| formula | space group | theory | remark | ratio of bulk to shear moduli (K/G) | P-wave velocity V$_P$ [km s⁻¹] | transverse wave speed c$_T$ [km s⁻¹] | v$_m$ [km s⁻¹] | Debye temperature θ$_D$ [K] | minimum lattice thermal conductivity [W/mK] |
|---|---|---|---|---|---|---|---|---|---|
| EuMnOSe | #36 | r²SCAN | - | 2.20 | 4.07 | 2.16 | 2.42 | 261 | 0.62 |
| YNi$_4$Zn | #216 | r²SCAN | metallic, and in good metals electrons carry most of the heat | 2.64 | 5.31 | 2.66 | 2.99 | 375 | 1.0 |
| Ba$_2$PdPt | #11 | r²SCAN | metallic, and in good metals electrons carry most of the heat | 2.41 | 2.77 | 1.43 | 1.60 | 153 | 0.32 |
| Y3CO2 | Immm | r²SCAN | metallic, and in good metals electrons carry most of the heat | 1.40 | 7.03 | 4.25 | 4.70 | 570 | 1.4 |